Simulation summary

When Pd dissolved interstitially in a-SiCN:H with 39% H (charge state -1, ground-state site in each structural model, averaged over models) is calculated with r²SCAN (remark: this method missed its lab check; the glass is a bond-switching model), the distance between Pd and the closest atom is 2.00 Å.
When interstitial palladium atom at a 90° Shockley partial dislocation in Si (Fd-3m) (Burgers vector 1/6⟨112⟩, line along ⟨110⟩, glide plane (111), core structure: glide set, with the double-period reconstruction, one defect per 15.4 Å of line) is calculated with r²SCAN, the Pd nearest-neighbour distance at the dislocation core (q = 0) is 2.40 Å, the Loewdin partial charge of the palladium atom at the dislocation core, for overall defect charge 0 is 0.35 e, the distance from the dislocation core center to the most stable site, q = 0 is 1.5 Å and the ΔV/V (Voronoi) of its most favorable site in the clean core (q = 0) is 1.7 %.